r²SCANh run on RbHf6(CN2)2F21 (Fmm2) finished: high-frequency dielectric constant ε_∞ = 2.16, lowest optical phonon frequency ω_opt(Γ) = 8 cm-1, highest phonon frequency at Γ with the non-analytical term correction = 2351 cm-1
r²SCANh run on SnTa2O6 (C2/c) finished: high-frequency dielectric constant ε_∞ = 5.29, lowest optical phonon frequency ω_opt(Γ) = 54 cm-1, highest phonon frequency at Γ with the non-analytical term correction = 937 cm-1
r²SCANh run on Zn2Ti3O8 (P31c) finished: high-frequency dielectric constant ε_∞ = 4.74, lowest optical phonon frequency ω_opt(Γ) = 76 cm-1, highest phonon frequency at Γ with the non-analytical term correction = 784 cm-1
r2SCAN run on zinc blende gallium monoarsenide finished: high-frequency dielectric constant ε_∞ = 11.64, lowest optical phonon frequency ω_opt(Γ) = 265 cm-1, highest phonon frequency at Γ with the non-analytical term correction = 287 cm-1, mean infrared-active phonon frequency = 265 cm-1; vs experimental value: electronic permittivity = 10.9 (cubic)
HSE06+D3 run on WSe2 (P63/mmc) finished: high-frequency dielectric constant ε_∞ = 12.21, lowest optical phonon frequency ω_opt(Γ) = 32 cm-1, highest phonon frequency at Γ with the non-analytical term correction = 329 cm-1
r2SCAN run on Y3Ta2NbO12 (C2/c) finished: high-frequency dielectric constant ε_∞ = 4.35, lowest optical phonon frequency ω_opt(Γ) = 55 cm-1, highest phonon frequency at Γ with the non-analytical term correction = 833 cm-1, wavenumber of the lowest infrared-active vibration = 148 cm-1, zero-frequency birefringence = 1.81
r2SCAN run on KTlRe2O8 (I-4) finished: high-frequency dielectric constant ε_∞ = 3.11, lowest optical phonon frequency ω_opt(Γ) = 47 cm-1, highest phonon frequency at Γ with the non-analytical term correction = 992 cm-1
r2SCAN run on dialuminium titanium pentaoxide (Pnnm) finished: high-frequency dielectric constant ε_∞ = 3.59, lowest optical phonon frequency ω_opt(Γ) = 54 cm-1, highest phonon frequency at Γ with the non-analytical term correction = 1013 cm-1, wavenumber of the lowest infrared-active vibration = 112 cm-1, zero-frequency birefringence = 5.41
HSE06, on the structure from r²SCAN+U run on CuMgTiO4 (Imma) finished: high-frequency dielectric constant ε_∞ = 4.18
r²SCANh run on sodium metaniobate (R-3) finished: high-frequency dielectric constant ε_∞ = 3.59, lowest optical phonon frequency ω_opt(Γ) = 32 cm-1, highest phonon frequency at Γ with the non-analytical term correction = 828 cm-1
r²SCANh run on rock salt aluminium nitride finished: high-frequency dielectric constant ε_∞ = 4.65, lowest optical phonon frequency ω_opt(Γ) = 474 cm-1, highest phonon frequency at Γ with the non-analytical term correction = 920 cm-1; vs experimental value: AlN (P63mc): electronic permittivity = 4.6
r2SCAN run on ordered Ge0.5Si0.5As (Cm) finished: high-frequency dielectric constant ε_∞ = 8.52, lowest optical phonon frequency ω_opt(Γ) = 31 cm-1, highest phonon frequency at Γ with the non-analytical term correction = 428 cm-1, maximum principal static relative permittivity = 10.4
r²SCANh run on Ba3Ta2O5N2 (Cmc2_1) finished: high-frequency dielectric constant ε_∞ = 5.17, lowest optical phonon frequency ω_opt(Γ) = 67 cm-1, highest phonon frequency at Γ with the non-analytical term correction = 980 cm-1
r²SCANh run on ZnBe4(CN2)5 (I-4) finished: high-frequency dielectric constant ε_∞ = 3.46, lowest optical phonon frequency ω_opt(Γ) = 158 cm-1, highest phonon frequency at Γ with the non-analytical term correction = 2328 cm-1
r²SCANh run on ordered CuSn0.5Si0.5Se2 (P3_121) finished: high-frequency dielectric constant ε_∞ = 8.36, lowest optical phonon frequency ω_opt(Γ) = 29 cm-1, highest phonon frequency at Γ with the non-analytical term correction = 433 cm-1
HSE06 run on ZrTi3O8 (Pc) finished: high-frequency dielectric constant ε_∞ = 5.15, lowest optical phonon frequency ω_opt(Γ) = 108 cm-1, highest phonon frequency at Γ with the non-analytical term correction = 881 cm-1